1. Zr₃HfAl₈ (P3m1): r²SCAN+SOC density of states N(E) averaged over approximately EF ± 0.4 eV 0.335 states/eV per atom
2. Y₆Pd₂LiAg₃ (I4mm): SCAN density of states N(E) averaged over approximately EF ± 0.4 eV 0.664 states/eV per atom
3. Ti₂VCu (P4₂/mmc): GGA-PBEsol density of states N(E) averaged over approximately EF ± 0.4 eV 1.043 states/eV per atom
4. Y₃InN (Pm3̄m): r²SCAN density of states N(E) averaged over approximately EF ± 0.4 eV 0.391 states/eV per atom, Voigt–Reuss–Hill shear modulus 69.88 GPa, VRH Young's modulus 167.4 GPa, single-crystal elastic constant C11 186.1 GPa, single-crystal elastic constant C12 45.33 GPa, single-crystal elastic constant C44 69.53 GPa
5. In₄Sb₃Se (I4̄2m): HSE density of states N(E) averaged over approximately EF ± 0.4 eV 0.256 states/eV per atom
6. CoPd₃Ni₈ (C2/m): r²SCAN density of states N(E) averaged over approximately EF ± 0.4 eV 0.998 states/eV per atom, spin polarization around the Fermi energy -71.27 %, highest zone-center phonon frequency of the computed cell 286.4 1/cm, largest atomic spin magnetic moment 2.108 μB, excess enthalpy over a mechanical mixture of I4/mmm CoNi₂ and I4/mmm PdNi₂ 19.48 meV/atom
7. YAgAuIn (I4̄m2): HSE density of states N(E) averaged over approximately EF ± 0.4 eV 0.308 states/eV per atom, excess enthalpy over a mechanical mixture of Fm3̄m YAg₂In and Fm3̄m YAu₂In -15.19 meV/atom
8. VMoGe₄ (C2/m): HSE density of states N(E) averaged over approximately EF ± 0.4 eV 0.301 states/eV per atom, highest zone-center phonon frequency of the computed cell 292.9 1/cm